Be2Cd3S3Te2 [R3m, No. 160] was studied in r2SCAN, where its harmonic mean of the directional hole effective masses equals 0.383 m₀. Within MS2, RbPS2 [Cc, No. 9] (remark: doubtful) is found to have a harmonic mean of the directional hole effective masses of 1.822 m₀. titanium ruthenium iron germanide (TiRuFeGe) [F-43m, No. 216] was studied in revTPSS (remark: doubtful: the gap is so narrow that the bands may be inverted), where its harmonic mean of the directional hole effective masses equals 0.221 m₀. barium mercury oxide (Ba2HgO3) [R-3m, No. 166] was studied in PBEsol, where its harmonic mean of the directional hole effective masses equals 1.517 m₀, its G_Hill equals 12.86 GPa, its E_Hill equals 36.09 GPa, its C11 equals 79.07 GPa and its C12 equals 43.69 GPa. bismuth thallium selenide (BiTlSe3) [R3m, No. 160] was studied in TASK, where its harmonic mean of the directional hole effective masses equals 0.524 m₀. Within vdW-DF-cx, indium aluminum nitride (InAlN2) [P3m1, No. 156] (+1.5% [0001] uniaxial strain, lateral dimensions fixed) is found to have a harmonic mean of the directional hole effective masses of 0.384 m₀. Within PBEsol+U, Cu3VSSe3 [R3m, No. 160] is found to have a harmonic mean of the directional hole effective masses of 0.568 m₀. Within MS-B86bl, Ca3S2Se [P-3m1, No. 164] is found to have a harmonic mean of the directional hole effective masses of 0.573 m₀. Within HSE06+D3(BJ), HgHI [P1] (remark: doubtful) is found to have a harmonic mean of the directional hole effective masses of 2.096 m₀. Within LDA, cesium rubidium chloride (CsRbCl2) [P4/mmm, No. 123] (remark: doubtful) is found to have a harmonic mean of the directional hole effective masses of 1.157 m₀. Within PBEsol, copper zinc chloride (Cu2ZnCl4) [P-42m, No. 111] is found to have a harmonic mean of the directional hole effective masses of 1.553 m₀, a G_Hill of 11.53 GPa, an E_Hill of 30.62 GPa, a C11 of 38.39 GPa and a C12 of 22.98 GPa. Within PBEsol, zinc cadmium gallium oxide (ZnCdGa4O8) [F-43m, No. 216] (remark: doubtful) is found to have a harmonic mean of the directional hole effective masses of 1.932 m₀.